First-principles data

trigonal SnGe (space group P3m1), Si_Ge center (next to 4 Ge), substitution level 1/12; PBEsol (remark: doubtful: it includes the strain energy of another functional's geometry); energy of substitution: 0.23 eV
monoclinic GaAl3PSb2As (space group Pm), Ge_Sb center (next to 4 Al), substitution level 1/8; PBEsol (remark: doubtful); energy of substitution: 0.71 eV
trigonal W2C (space group P-31m), F_C center (site 2 of 2), substitution level 1/9; PBEsol; energy of substitution: 1.45 eV
TiRuO4 (space group Cmmm), In substituting for Ti, 1 in 4; SevenNet-0 (machine-learned potential); energy of substitution: 4.95 eV
L21 VCo2Sn, Pb_Sn center, substitution level 1/8; PBE; energy of substitution: 1.42 eV
Ba2OI2 (space group Ibam), Cl substituting for O, 1 in 10; SevenNet-0 (machine-learned potential); energy of substitution: 0.38 eV
Mg4ZnO5 (space group R-3m), H substituting for O (site 3 of 3), 1 in 20; LDA (remark: doubtful: it includes the strain energy of another functional's geometry); energy of substitution: 6.53 eV
chalcopyrite CuAlSe2 (space group I-42d), Cl substituting for Se, 1 in 16; PBE (remark: doubtful: it includes the strain energy of another functional's geometry); energy of substitution: 1.30 eV
cubic Laves phase CaAl2, Ge_Al center, substitution level 1/16; r2SCAN; energy of substitution: -0.24 eV
GeTiO3, Al_Ge center in a sheet, substitution level 1/6; PBE (remark: doubtful: it includes the strain energy of another functional's geometry); energy of substitution: -2.13 eV
InGa3Se3S (space group P3m1), Al substituting for In, 1 in 4; r²SCAN+D3(BJ) (remark: doubtful: it includes the strain energy of another functional's geometry); energy of substitution: -0.63 eV
rhombohedral Ge3Si3N8 (space group R3), Bi_Si center, substitution level 1/6; PBE (remark: doubtful: it includes the strain energy of another functional's geometry); energy of substitution: 5.58 eV
Hf5C2N3 (space group C2/m), B substituting for N (site 1 of 2), 1 in 9; MACE-MPA-0 (machine-learned potential); energy of substitution: 2.78 eV
tetragonal Ti2VN3 (space group I4/mmm), Fe_V center, substitution level 1/5; PBEsol; energy of substitution: 2.25 eV
rhombohedral Li2TaNbO6 (space group R3), Zr_Ta center, substitution level 1/4; PBEsol; energy of substitution: 1.55 eV
SnGe3 (space group R3m), Bi substituting for Ge (next to 1 Ge and 3 Sn), 1 in 21; r2SCAN (remark: doubtful: it includes the strain energy of another functional's geometry); energy of substitution: 1.13 eV
sperrylite (PtAs2), Rh_Pt center, substitution level 1/8; PBE; energy of substitution: 0.26 eV
baddeleyite-type HfO2, N_O center (4-fold site), substitution level 1/16; r2SCAN; energy of substitution: 5.63 eV
TiN, Bi_Ti center, substitution level 1/16; TPSS (remark: doubtful: it includes the strain energy of another functional's geometry); energy of substitution: 8.92 eV
SiGe (space group P1), C substituting for Ge (site 4 of 4), 1 in 16; LDA (remark: doubtful: it includes the strain energy of another functional's geometry); energy of substitution: 1.45 eV
GaAlN2 (space group P3m1), Mn substituting for Al (site 2 of 3), 1 in 12; r2SCAN; energy of substitution: 3.36 eV
trigonal YScGaN3 (space group P3m1), Pb_Ga center, substitution level 1/4; LDA (remark: doubtful: it includes the strain energy of another functional's geometry); energy of substitution: 2.90 eV
diamond cubic Si (space group Fd-3m), Al substituting for Si, 1 in 32; PBE; energy of substitution: 0.81 eV
B1 ZrN, O_N center, substitution level 1/27; LDA (remark: doubtful: it includes the strain energy of another functional's geometry); energy of substitution: -1.52 eV
rhombohedral GeSiCSn (space group R3m), Sb_Ge center (3-fold site), substitution level 1/8; PBE; energy of substitution: 0.56 eV
rhombohedral CoNiSi4 (space group R-3m), Au_Ni center, substitution level 1/4; PBEsol; energy of substitution: 2.29 eV
monoclinic Hf3TiSe8 (space group P2/m), As_Se center (site 3 of 4), substitution level 1/16; PBE+D3(BJ); energy of substitution: 1.83 eV
tetragonal Ti2CO2 (space group I-4m2), As_C center, substitution level 1/5; PET-OMat-S+D3(BJ) (machine-learned potential); energy of substitution: -1.23 eV
B2 NiGa, Mn_Ni center, substitution level 1/16; r2SCAN (remark: doubtful); energy of substitution: 0.69 eV
Mo6IrAu (space group Pm-3), Li substituting for Au, 1 in 4; SevenNet-l3i5 (machine-learned potential); energy of substitution: 0.59 eV
CdI2-type HfS2, N_S center, biaxial ε_∥ = +1.6% on (0001), doping level 1/18; PET-MAD-S 1.6+D3(BJ) (machine-learned potential); energy of substitution: 1.41 eV
Mo4S3Te5 (space group Pm), Br substituting for S (site 3 of 3), 1 in 6; RPBE (remark: doubtful: it includes the strain energy of another functional's geometry); energy of substitution: 1.51 eV